Simulation summary

## BaMg4Si3 (space group P4/mmm), r2SCAN structure
LAK + Boltzmann transport with a constant mean free path results
remark: the same calculation in r2SCAN missed its lab check; its Fermi surface is small, so slight doping could change this greatly
single-band carrier concentration at 295 K from the absolute value of the mean R_H: 0.0380 ×10²² cm⁻³
ratio of Hall mobility to mean free path (in nm) at 295 K: 7.47 cm² V⁻¹ s⁻¹

## monoclinic HfO2 (space group P2_1/c, no. 14), substitutional carbon on the oxygen site, O site with Hf coordination number 3 and average bond distance 2.08 Å, supercell moment 0 μB for charge +2, 1 μB for charge +1, metastable atomic arrangement for charge +2
DD-r2SCAN results
remark: one charge is never the lowest (negative U); the spin is unsure; a lower electronic state was found; the host also self-traps holes; such values missed their lab check
emission linewidth at 0 K for hole capture by the +1 charge state: 0.56 eV